First-principles data

InGaZnO$_4$ (amorphous, low density, 5.24 g/cm³), Zn atom (neighbours O at 1.81, 1.85 and 1.97 Å; nearest metal Ga at 2.89 Å; 2.44 Å from the defect) at an O vacancy (charge +2; the missing O was bonded to 2 In and 2 Zn; nearest metals In at 2.4 Å, Zn at 2.4 Å, Zn at 2.5 Å, In at 2.7 Å and Ga at 3.4 Å) by r2SCAN (remark: such values missed their lab check; a learned potential made the glass) → zinc-67 quadrupolar coupling C_Q 55.1 MHz, EFG asymmetry parameter η 0.69